DFT results

SrAg2Br4 [C2/m] / HSEsol / enthalpy of formation -1.2 eV atom⁻¹